We ran HSE06 ΔSCF on r2SCAN+rVV10 geometries on a C atom (in C2H2; bonded to H and C, and to Si of the surface) of reacted C2H2 (inserted into a surface Si-O bond) on am-SiO2 with a surface OH concentration of 4.1 per nm² (0.69 nm⁻² coverage) (remark: not checked against measurements; one small patch, and a learned potential made the glass; the surface is metastable, as it has a lower form; other products may be lower) and found that its BE(C 1s) − BE(C 1s of C bonded to H and C in gaseous C2H2) is -1.40 eV.